{"formula": "Sn2PtFeNb2", "sg": "I-42d", "xc": "r2SCAN+rVV10", "remark": "doubtful", "electron effective mass m* [mₑ]": 0.29}
{"formula": "Pb2MgS2Se", "sg": "P3m1", "xc": "WC", "electron effective mass m* [mₑ]": 0.26}
{"formula": "NaSrAs", "sg": "F-43m", "xc": "PBEsol", "electron effective mass m* [mₑ]": 0.17}
{"formula": "LiLuS2", "sg": "I41/amd", "xc": "PBEsol", "electron effective mass m* [mₑ]": 0.33}
{"formula": "BiSF", "sg": "Pnma", "case": "sheet, 3 layers", "xc": "HISS+SOC", "electron effective mass m* [mₑ]": 1.00}
{"formula": "PbGaIO6", "sg": "P312", "xc": "BLYP", "electron effective mass m* [mₑ]": 0.45}
{"formula": "AgSbHF5", "sg": "I4mm", "xc": "HLE17", "electron effective mass m* [mₑ]": 0.64}
{"formula": "In3GaSb4", "sg": "Amm2", "xc": "HSE06", "electron effective mass m* [mₑ]": 0.02}
{"formula": "C3NH5Br", "sg": "P-1", "case": "sheet, 1 layer", "xc": "r2SCAN+D3(BJ)", "remark": "doubtful", "electron effective mass m* [mₑ]": 2.20}
{"formula": "Zn3CdGa2N2O4", "sg": "P1", "xc": "PBEsol", "electron effective mass m* [mₑ]": 0.12}
{"formula": "PtSn4S3Se7", "sg": "Cm", "xc": "rVV10", "remark": "doubtful: differences from other cells or methods may come from unequal k-meshes, smearings or other settings", "electron effective mass m* [mₑ]": 0.72}
{"formula": "Au2SnS2Te", "sg": "Cmc21", "xc": "PBEsol", "electron effective mass m* [mₑ]": 0.32}
{"formula": "Ga3AlS4Se2", "sg": "Cm", "xc": "PBEsol", "remark": "doubtful", "electron effective mass m* [mₑ]": 0.26}
{"formula": "TlSbTeO6", "sg": "P312", "xc": "r2SCAN", "electron effective mass m* [mₑ]": 0.39}
{"formula": "ZrSnPtS6", "sg": "Cm", "xc": "optB88-vdW", "electron effective mass m* [mₑ]": 1.04}
{"formula": "NiTiGe half-Heusler", "xc": "PBEsol", "electron effective mass m* [mₑ]": 0.90}
{"formula": "ordered Hf0.5Zr0.5S3", "sg": "Pm", "xc": "rev-vdW-DF2", "electron effective mass m* [mₑ]": 0.72}
{"formula": "BaAs", "sg": "P-62m", "xc": "PBEsol", "remark": "doubtful: the gap is so narrow that the bands may be inverted", "electron effective mass m* [mₑ]": 0.25}
{"formula": "K4Si2AsP3", "sg": "Cm", "xc": "r2SCAN", "electron effective mass m* [mₑ]": 0.76}
{"formula": "BeZnSn2As4", "sg": "I-4", "xc": "HSE06", "electron effective mass m* [mₑ]": 0.08}
{"formula": "Pb2Cs4Cl4I3Br", "sg": "Amm2", "xc": "r2SCAN", "electron effective mass m* [mₑ]": 0.34}
{"formula": "SnCdTlKTe4", "sg": "I222", "xc": "HSE06", "electron effective mass m* [mₑ]": 0.31}
{"formula": "Mg12S10TeSe", "sg": "C2", "xc": "HLE17", "electron effective mass m* [mₑ]": 0.32}
{"formula": "BSe (boron monoselenide)", "sg": "Fmm2", "case": "atomically thin sheet, 3 layers", "xc": "revTPSS", "remark": "doubtful", "electron effective mass m* [mₑ]": 0.30}